First-principles data

When the band of the C-O stretch of CO bonded to Mo (the lower in wavenumber of 2 such; 2 modes per cell) at the reacting site after the step Mo(CO)6 → Mo(CO)5* + CO on hydroxylated (-111) face of monoclinic-phase HfO2 with singly coordinated OH at 2.3 nm⁻² and bridging OH at 2.3 nm⁻² (simulation cell of 1.3 nm²) is calculated with r2SCAN+rVV10 (remark: not checked against measurements; the product may have lower forms), the out-of-plane IR intensity per cell is 290 km/mol. When the band of the Si-N stretch of N bonded to two C and Si (one mode per cell) at the reacting site after the step O-H* + SiMe2(NMe2)2 → O-SiMe2(NMe2)* + HNMe2 on α-Al2O3(0001) (hydroxylated, bridging OH: 15.3 nm⁻²) (simulation cell of 1.4 nm²) is calculated with r2SCAN+rVV10 (remark: not checked against measurements; the product may have lower forms), the out-of-plane IR intensity per cell is 5.5 km/mol. We ran PBEsol on the band of the skeletal bend at N bonded to two C and Hf (mixed with the skeletal bend at Hf bonded to three N and Si; 3 modes per cell) at the reacting site after the step Si-H* + Hf(NEtMe)4 → Si-Hf(NEtMe)3* + HNEtMe on Si(111) with each topmost Si atom capped by a single H (simulation cell of 1.2 nm²) (remark: not checked against measurements; the product may have lower forms; rough, from few k-points) and found that its IR band intensity per simulation cell (sum over both field directions parallel to the surface) is 4.7 km/mol. We ran rev-vdW-DF2 on the band of the antisymmetric C-H stretch of CH3 bonded to Si (11 modes per cell) on amorphous SiO2 with 4.1 Si-CH3 per nm² (1.5 nm² cell) (remark: not checked against measurements; one small patch, and a learned potential made the glass) and found that its out-of-plane IR intensity per cell is 7.2 km/mol.